Formula, Case, Method, Remark, Result
AlN(0001) with 3/4 ML NH₂ and 1/4 ML NH₃ on the top-layer Al atoms, "reaction N-H* + Ru(tmm)(CO)3 → N-Ru(CO)3(tmm·H)* (with one of the surface's NH2 pulled off it and onto the Ru in the product's settled form, so that the unit has no bond to the surface; Ru(tmm)(CO)3 = tricarbonyl(trimethylenemethane)ruthenium), A = 1.00 nm², P = 10 Pa", transition-state theory on rev-vdW-DF2//r2SCAN+rVV10, "this method missed its lab check on sticking probabilities; a lower path may exist; a product has no bond to the surface, and might desorb; other bonds change too; the polar slab has an unscreened field; the product can fall back, so it assumes a further step that takes 1 s; with estimated vibrations", "log10 of the net rate per site in s⁻¹, ignoring competing reactions (150 °C) -30.0; log10 of the net rate per site in s⁻¹, ignoring competing reactions (250 °C) -26.7; log10 of the net rate per site in s⁻¹, ignoring competing reactions (350 °C) -24.4; log10 of the net rate per site in s⁻¹, ignoring competing reactions (450 °C) -22.8"
bare W(110), "reaction [C2H3O2]* + HfCp(OMe)3 → OMe* + [C2H3O2]Hf(C5H5)(OMe)2* (HfCp(OMe)3 = (cyclopentadienyl)trimethoxohafnium) at a full inhibitor layer of acetic acid (bound by AcOH → C2H3O2* + ½ H2; 7.4 per nm²), 1.48 nm² cell, gas at 10 Pa", transition-state theory on r2SCAN+rVV10, "not checked against measurements; from a constrained structure, not a true saddle; the final products' energy is unknown; with estimated vibrations", "log10 of the net rate per site in s⁻¹, ignoring competing reactions (150 °C) -59.8; log10 of the net rate per site in s⁻¹, ignoring competing reactions (250 °C) -49.8; log10 of the net rate per site in s⁻¹, ignoring competing reactions (350 °C) -43.0"